DFT results

Calculations on YPSe2S2 (#2) with r2SCAN+rVV10 yield an avg. Bader charge (Y) of 2.00 e, an avg. Bader charge (P) of 0.98 e, an avg. Bader charge (Se) of -0.57 e and an avg. Bader charge (S) of -0.92 e.

Calculations on MgWF6 (#148) with r2SCAN+U yield an avg. Bader charge (Mg) of 1.81 e, an avg. Bader charge (W) of 2.80 e and an avg. Bader charge (F) of -0.77 e.

Calculations on K3Mo2O7Br (#194) with r²SCAN yield an avg. Bader charge (K) of 0.88 e, an avg. Bader charge (Mo) of 2.69 e, an avg. Bader charge (O) of -1.03 e and an avg. Bader charge (Br) of -0.81 e.

Calculations on CaY2Cu (P4/mmm) with r²SCAN yield an avg. Bader charge (Ca) of 1.09 e, an avg. Bader charge (Y) of 0.54 e and an avg. Bader charge (Cu) of -2.17 e.

With r²SCAN, we obtain for Pd3Zn2Si (Cmmm) an avg. Bader charge (Pd) of -0.55 e, an avg. Bader charge (Zn) of 0.48 e and an avg. Bader charge (Si) of 0.69 e.

With r2SCAN+U, we obtain for NiCoP4O12 (C2/c) an avg. Bader charge (Ni) of 1.46 e, an avg. Bader charge (Co) of 1.54 e, an avg. Bader charge (P) of 3.89 e and an avg. Bader charge (O) of -1.55 e.

Calculations on CsK2CeF6 (#146) with r2SCAN+U yield an avg. Bader charge (Cs) of 0.92 e, an avg. Bader charge (K) of 0.89 e, an avg. Bader charge (Ce) of 2.29 e and an avg. Bader charge (F) of -0.83 e.

With r²SCAN, we obtain for Ce2SbO2 (#139) an avg. Bader charge (Ce) of 1.98 e, an avg. Bader charge (Sb) of -1.35 e and an avg. Bader charge (O) of -1.31 e.

Calculations on ScMg (P4/nmm) with r²SCAN yield an avg. Bader charge (Sc) of 0.65 e and an avg. Bader charge (Mg) of -0.37 e.

Calculations on V12Ga3As (#47) with r²SCAN yield an avg. Bader charge (V) of 0.42 e, an avg. Bader charge (Ga) of -1.18 e and an avg. Bader charge (As) of -1.51 e.

Calculations on Zr8Fe2Rh (#12) with r²SCAN yield an avg. Bader charge (Zr) of 0.81 e, an avg. Bader charge (Fe) of -2.04 e and an avg. Bader charge (Rh) of -2.40 e.

With r²SCAN, we obtain for Ti7Zn (#139) an avg. Bader charge (Ti) of 0.23 e and an avg. Bader charge (Zn) of -1.59 e.